Simulation summary

orthorhombic MgCd3SeS3 in Amm2 by MN15 → volume per atom 25 A^3/atom
monoclinic Mo2SSe2Te in Pm by DFT (LDA) (remark: without LO-TO splitting) → ω_max(Γ) 404 cm^-1
Mg2CdZn3O6 in P3m1 by DFT-r2SCAN → conduction-band effective mass 0.29 m_0
rhombohedral K2RbBiF6 in R3, +3% (11-20) biaxial strain, out-of-plane dimension fixed by DFT-PBEsol → static dielectric constant ε_0 7
tetragonal manganese copper nitride (Mn3CuN) in P-4m2 by DFT-PBEsol → ΔH_f -0.2 eV per atom
ZrPdIn5 in P4/mmm by DFT-PBEsol → electron-phonon resistivity at 300 K 36 μΩ·cm
Ru2Pt in C2/c by DFT-r2SCAN → volume per atom 14 A^3/atom
cubic Ru3PdAl4 in Im-3m by PET-OMAD-S (machine-learned potential) → VRH shear modulus G 106.0 GPa, Young's modulus E in the Hill approximation 269.3 GPa, highest Gamma-point phonon wavenumber of the calculated cell 346.0 cm^-1, mixing enthalpy with respect to Pm-3m PdAl and Pm-3m RuAl -61.47 meV per atom, VRH Poisson's ratio 0.270, longitudinal sound speed in the polycrystalline material 6.443 km s⁻¹
tetragonal Zn2Co2N in P4/mmm by vdW-DF2 (remark: doubtful: the cell and its end members may not have kept one structure) → mixing enthalpy with respect to Pm-3m Co4N and Pm-3m Zn4N -68.28 meV per atom
cubic MgTiRhIn in F-43m by DFT (LDA) → computed direct gap E_g,dir 1.219 eV
triclinic In5SnBiSb2Te in P1 by DFT-HSE06 → volume per atom 36 A^3/atom
RhCu2Al in P4/mmm by DFT-PBEsol → ΔH_f -0.4 eV per atom